Calculated properties

| Formula | Case | Method | Remark | Result |
|---|---|---|---|---|
| In-Ga-Zn oxide (amorphous, 1:1:4 metal atomic ratio) | H on metal at an O vacancy holding one H (charge -1; with two electrons trapped on metals) | r²SCAN | such values missed their lab check, which had only other elements; a learned potential made the glass; most sites may ionize in a larger cell; some sites include a lasting rearrangement of the glass; most sites are probably less stable than at charge +1 | size of the quadrupole coupling C_Q of ²H (mean over 22 sites) 0.060 MHz; size of the quadrupole coupling C_Q of ²H (lowest of 22 sites) 0.032 MHz; size of the quadrupole coupling C_Q of ²H (highest of 22 sites) 0.083 MHz; scatter (1σ) of the size of the quadrupole coupling C_Q of ²H (over 22 sites) 0.015 MHz; size of the quadrupole coupling C_Q of ²H (mean over the 5 sites where it's bonded to 1 Ga and 1 Zn) 0.065 MHz; size of the quadrupole coupling C_Q of ²H (mean over the 3 sites where it's bonded to 1 In and 1 Zn) 0.053 MHz |
| In-Ga-Zn oxide (amorphous, 5:1:3 metal atomic ratio) | H on metal at an O vacancy holding two H (charge 0) | r²SCAN | such values missed their lab check, which had only other elements; a learned potential made the glass; some sites include a lasting rearrangement of the glass | size of the quadrupole coupling C_Q of ²H (mean over 12 sites) 0.055 MHz; size of the quadrupole coupling C_Q of ²H (lowest of 12 sites) 0.034 MHz; size of the quadrupole coupling C_Q of ²H (highest of 12 sites) 0.075 MHz; scatter (1σ) of the size of the quadrupole coupling C_Q of ²H (over 12 sites) 0.012 MHz |
| amorphous In-Ga mixed oxide with a molar In-to-Ga ratio of 3:1 | hydroxyl's H at interstitial H (charge -1; with two electrons trapped on metals) | LAK on r2SCAN geometries | such values missed their lab check, which had only other elements; a learned potential made the glass; most sites may ionize in a larger cell; some sites aren't minima in HSE06; some sites include a lasting rearrangement of the glass; most sites are probably less stable than at charge +1 | size of the quadrupole coupling C_Q of ²H (mean over the 9 sites where its O is bonded to 3 In) 0.198 MHz; size of the quadrupole coupling C_Q of ²H (mean over the 4 sites where its O is bonded to 1 In and 1 Ga) 0.209 MHz |
| In-Ga-Zn oxide (amorphous, 5:1:6 metal atomic ratio) | H on metal at an O vacancy holding two H (charge 0) | LAK on r2SCAN geometries | such values missed their lab check, which had only other elements; a learned potential made the glass; some sites include a lasting rearrangement of the glass | size of the quadrupole coupling C_Q of ²H (mean over 12 sites) 0.060 MHz; size of the quadrupole coupling C_Q of ²H (lowest of 12 sites) 0.038 MHz; size of the quadrupole coupling C_Q of ²H (highest of 12 sites) 0.087 MHz; scatter (1σ) of the size of the quadrupole coupling C_Q of ²H (over 12 sites) 0.018 MHz |
| amorphous Ga-Zn mixed oxide with a molar Ga-to-Zn ratio of 1:2 | hydroxyl's H at an O vacancy holding two H (charge +2) | LAK on r2SCAN geometries | such values missed their lab check, which had only other elements; a learned potential made the glass; some sites include a lasting rearrangement of the glass | size of the quadrupole coupling C_Q of ²H (mean over 7 sites) 0.228 MHz; size of the quadrupole coupling C_Q of ²H (lowest of 7 sites) 0.149 MHz; size of the quadrupole coupling C_Q of ²H (highest of 7 sites) 0.288 MHz; scatter (1σ) of the size of the quadrupole coupling C_Q of ²H (over 7 sites) 0.060 MHz |